Simulation summary

AlN [P-6m2]; DFT (PBEsol) (remark: doubtful); formation energy: -0.7 eV per atom [expt.: AlN (hexagonal, P63mc): formation enthalpy = -318.6 kJ/mol]
Sb3InS3Se3 [R3m]; PBE+D3(BJ); formation energy: -0.4 eV per atom
NbCoCu [Imma]; DFT (PBEsol); formation energy: 0.0 eV per atom
Sn2TiSiO8 [I-4m2]; DFT (PBEsol); formation energy: -2.2 eV per atom
HfTi2VSi8 [Pm]; rVV10 (remark: doubtful: it includes the strain energy of another functional's geometry); formation energy: -0.3 eV per atom
TiHf2VO8 [P2]; SCAN (remark: doubtful: it includes the strain energy of another functional's geometry); formation energy: -3.4 eV per atom
chalcopyrite ZnSiSb2; DFT (PBE); formation energy: 0.0 eV per atom
pirquitasite (silver zinc tin sulfide) [I-4]; SevenNet-0 (machine-learned potential); formation energy: -0.4 eV per atom
LaYAl2O6 [P4/mmm]; MACE-MPA-0+D3(BJ) (machine-learned potential); formation energy: -3.5 eV per atom
rubidium iron molybdate [P-3m1]; PBE+U; formation energy: -2.1 eV per atom
Cd4SSe3 [Pm]; r2SCAN meta-GGA (remark: doubtful: it includes the strain energy of another functional's geometry); formation energy: -0.8 eV per atom
TaSbO5 [Amm2]; DFT (PBE); formation energy: -1.9 eV per atom